Computed values

At the PBEsol level, CdS2Sn (No. 123) shows a density of states within about 0.4 eV of the Fermi level of 0.161 states/eV per atom.
According to r2SCAN+D3(BJ), a cadmium-on-antimony substitution (site 4 of 6) in BiInSb6Te12 (No. 1) (substitution level 1/12) has a substitution energy of -0.29 eV.